Calculated properties

r2SCAN predicts that neutral Sb_Zr (11-fold site) in Zr6SiSb2 (P31m, No. 157) (27-atom supercell) has a mean radial shift ⟨Δr⟩ of the defect's first neighbours (negative if inward) of 0.016 Å and a largest displacement of a host atom of 0.316 Å.

PBEsol predicts that a neutral As interstitial in Hf4Sb2AsP (P-3m1) (32-atom cell) has a DOS within ~0.4 eV of EF of 0.332 states/eV per atom.

r2SCANh predicts that H substituting for O (site 3 of 8) in SiO2 (P1) (1 in 32) has a calculated highest occupied to lowest unoccupied eigenvalue gap of 3.402 eV, a total spin magnetic moment of the cell of 1 μB and a largest atomic spin magnetic moment of 0.302 μB.

r2SCAN+rVV10 gives NiZn5 (Amm2, No. 38) a DOS within ~0.4 eV of EF of 0.299 states/eV per atom.

r2SCAN predicts that Cd4FeOSe4 (I-4) has a largest atomic spin magnetic moment of 3.438 μB.

HSEsol gives a thin (100)-oriented layer of Rh2Ge (film thickness ~11 Å) a calculated E_gap of 0.00 eV.

HISS predicts that the (100) surface of CaMgIn (P4/nmm) (8.9 Å film) (remark: doubtful: it includes the strain energy of another functional's geometry) has a surface energy γ of 0.77 J/m2.

TM gives a two-dimensional crystal of ZrSeTe (C2/m, No. 12) (2-layer slab) a DOS within ~0.2 eV of EF of 0.120 states/eV per atom.

rVV10 predicts that SnZnSe2 (P63mc, No. 186) has a C13 of 12.54 GPa, a C33 of 35.85 GPa, a C44 of 5.00 GPa and a Hill-averaged Poisson ratio of 0.320.

HSE06 gives neutral V_La (next to 16 Al) in La2AgAl7 (P4mm, No. 99) (40-site supercell, all Δμ = 0 relative to the elemental phases) (remark: doubtful: it includes the strain energy of another functional's geometry) a formation enthalpy of 3.88 eV.

HSE03 predicts that kesterite Cu2ZnGeTe4 has a calculated E_gap of 0.40 eV.

PBEsol gives BaPd5Au7 (Imm2, No. 44) a bulk modulus B0 of 136 GPa.